Calculated properties

Task: estimate the a learned potential, harmonic, on a structure that the potential relaxed and DFT didn't result for KNaV2W2O12 in No. 7.
Answer: lowest optical phonon at Γ (negative if imaginary) by a learned potential -15 cm⁻¹, highest phonon at Γ without the LO shift by a learned potential 995 cm⁻¹, lowest phonon among the waves that double the cell (negative if imaginary) by a learned potential 17 cm⁻¹ and top of the phonon spectrum by a learned potential 1025 cm⁻¹

Task: estimate the phonons alone in r2SCAN, at 300 K result for fluorite-type PtAl2.
Answer: mean free path of electrons at 300 K in r2SCAN 13.2 nm